Calculated properties

## amorphous SiO2 with 4.1 OH per nm², etch step (*O)Si(OH)3 + H2O(g) + H2O(g) → *OH + H2O(g) + Si(OH)4(g) (H2O breaking the last Si-O back bond, with a second H2O as the proton's relay; once the site has reacted with 2 H2O), at the Si that starts bonded to O at 1.61, O at 1.61, O at 1.63 and O at 1.65 Å, whose 1.63 Å bond breaks, 1.45 nm² cell
HSE06-D3(BJ)//r2SCAN+rVV10 with a CCSD(T) cluster correction results
remark: not checked against measurements; one patch of a glass that a learned potential made; one site of one small amorphous model; the surface is metastable, as it has a lower form
combined adsorption energy E_ads of both molecules in the pre-reaction complex (negative if favourable): -1.29 eV
energy of the separated products relative to the separated reactants: 0.76 eV
E(adsorbed products) − E(separated reactants): -0.69 eV
energy cost of releasing both volatile products from the surface into the gas phase: 1.46 eV

## Si(111) with one H bonded to every outermost Si atom, etch step (*Si)GeH2Cl + HF(g) + H2O(g) → *SiH + GeH2ClF(g) + H2O(g) (HF breaking the last Ge-Si back bond, with H2O as the proton's relay), surface unit cell of 1.15 nm²
rev-vdW-DF2//r2SCAN+rVV10 results
remark: not checked against measurements
combined adsorption energy of the two reactant molecules before reaction (negative = exothermic): -0.76 eV
net reaction energy including product desorption, relative to the separated reactants: -0.01 eV
reaction energy to the adsorbed products, referenced to the separated reactants, excluding desorption: -0.47 eV
total desorption energy of both volatile products: 0.47 eV

## β-Si3N4(0001) with 6.0 OH and 6.0 NH per nm², etch step (*N)2(*NH)SiF + HF(g) + NH3(g) → (*N)(*NH)SiF2 + *NH + NH3(g) (HF breaking the Si-N back bond (to *N), with NH3 as the proton's relay), 1.50 nm² cell
r2SCAN+rVV10 results
remark: not checked against measurements; the surface is metastable, as it has a lower form
combined adsorption energy E_ads of both molecules in the pre-reaction complex (negative if favourable): -1.41 eV
energy of the separated products relative to the separated reactants: -0.13 eV
net energy change from separated reactants to separated products at the best site located: -0.28 eV
E(adsorbed products) − E(separated reactants): -0.56 eV